HfTeHI (R3m, #160), +6.75% shear strain between [1-100] and [0001] | HSE06+D3 | theoretical smallest direct gap: 2.658 eV | hole mass (harmonic mean over directions): 0.547 m_e | energy relative to the unstrained cell: 2.855 meV/atom | shear stress: 0.657 GPa
Ru₃PdCo₁₂ (P-6m2, #187) | DFT (r2SCAN) | net magnetic moment: 1.4 μB/atom
Zn₄Pt₄RhIr₃Hf₄ (P-43m, #215) | DFT (r2SCAN) | density of states within about 0.4 eV of the Fermi level: 0.505 states/eV per atom
Zn₂Sr₄N₂AsP (Pm, #6) | DFT (r2SCAN) | theoretical band gap: 1.1 eV